First-principles data

With LAK on r2SCAN geometries, we obtain for an O atom (neighbours Ga at 1.93 Å (which has 4 O), Zn at 2.01 Å (4 O), Zn at 2.08 Å (4 O), In at 2.18 Å (5 O); 2.56 Å from the defect) at an O vacancy holding two H (charge 0; as two H on metals; the missing O was bonded to 3 In and 1 Ga; nearest metals Ga at 1.9 Å, In at 2.3 Å, In at 2.4 Å, In at 2.8 Å and In at 3.6 Å) in a-InGaZnO₄ at a low density of 5.53 g/cm³ (remark: such values missed their lab check; a learned potential made the glass; includes a lasting rearrangement of the glass; the sign means little, as η is near 1) a NQCC C_Q for ¹⁷O of -2.30 MHz and an asymmetry parameter η of the electric field gradient tensor of 0.91.
Calculations on SiMe3Cl adsorbed on α-cristobalite SiO2(101) with 4.9 single silanols per nm² (coverage 0.61 per nm², intact) with RPA@PBEsol//r2SCAN+rVV10 (remark: not checked against measurements) yield an adsorption energy, defined as E(adsorbate/surface) − E(surface) − E(free adsorbate) of -0.45 eV.